Simulation summary

GGA-PBEsol run on VSnS4 in Imma finished: DOS near EF (about ±0.4 eV) = 0.500 states/eV per atom, spin polarization P close to the Fermi level = 27.55 %, largest local spin magnetic moment μ_spin = 0.660 μB
HSE06 hybrid DFT run on HfPd2Au in P4/mmm finished: DOS near EF (about ±0.4 eV) = 0.265 states/eV per atom